Calculated properties

At the ωB97M-V//r²SCAN+rVV10 level, the reaction O-H* + Ru(EtCp)2 → O-Ru(EtCp)* + EtCpH (Ru(EtCp)2 = bis(ethylcyclopentadienyl)ruthenium) on hydroxylated m-HfO2(-111) (2.3 terminal OH/nm², 2.3 bridging OH/nm²) (cell footprint 1.31 nm²) (remark: not checked against measurements) shows a reaction energy from the separated reactants to the adsorbed products of 0.59 eV, a ΔE_rxn (separated reactants → separated products) of 2.15 eV, an overall reaction energy, separated reactants to separated products (annealed surface) of 1.81 eV and an energy cost of desorbing the volatile by-product of 1.56 eV.
At the optB88-vdW//r²SCAN+rVV10 level, the reaction [C6H6N]* + AlHMe2 → Me* + [C6H6N]AlHMe* (AlHMe2 = hydridodimethylaluminium) at a full inhibitor layer of aniline (bound by aniline → C6H6N* + ½ H2; 4.5 per nm²), less one molecule per cell, on bare TiN(100) (1.78 nm² cell) (remark: not checked against measurements) shows a ΔE_rxn (separated reactants → separated products) of 1.37 eV.